Computed values

When Al7AsSb6 (#160) is calculated with DFT-PBEsol, the lowest optical phonon at the zone centre (negative if imaginary) is 29.73 cm⁻¹, the mean lattice thermal conductivity at 300 K is 25.16 W/(m K), the lattice thermal conductivity across the c axis at 300 K is 26.84 W/(m K), the lattice thermal conductivity along the c axis at 300 K is 21.80 W/(m K) and the mean lattice thermal conductivity at 300 K with a single isotope of each element is 25.55 W/(m K).

We ran MACE-MPA-0 (machine-learned potential) on B3AlP2Sb2 (#156) and found that its lowest optical phonon at the zone centre (negative if imaginary) is 69.92 cm⁻¹.

We ran PET-MAD-S 1.6 (machine-learned potential) on Ba2N (dibarium nitride) (#129) (in the Ba2O lattice) and found that its lowest optical phonon at the zone centre (negative if imaginary) is 41.53 cm⁻¹.

When AlS (aluminum monosulfide) (#58) is calculated with DFT-r2SCAN, the lowest optical phonon at the zone centre (negative if imaginary) is 80.60 cm⁻¹, the mean lattice thermal conductivity at 300 K is 15.36 W/(m K) and the mean lattice thermal conductivity at 300 K with a single isotope of each element is 15.50 W/(m K).

We ran PET-MAD-S 1.6 (machine-learned potential) on Cu3Au-type Pt3Cd (-1.6% (001) biaxial strain) and found that its lowest optical phonon at the zone centre (negative if imaginary) is 109.6 cm⁻¹.

When In2GaAl3P6 (#157) is calculated with DFT-PBEsol, the lowest optical phonon at the zone centre (negative if imaginary) is 76.38 cm⁻¹, the mean electronic relative permittivity is 9.428, the long-wavelength refractive index (mean over directions) is 3.071 and the birefringence (extraordinary less ordinary index) is 0.064.

We ran DFT-PBEsol on hexagonal diamond Si (P63/mmc) (-1% biaxial strain in the (11-20) plane) and found that its lowest optical phonon at the zone centre (negative if imaginary) is 87.16 cm⁻¹.

We ran EAM (force field) on Ta4Mo (#12) and found that its lowest optical phonon at the zone centre (negative if imaginary) is 78.53 cm⁻¹.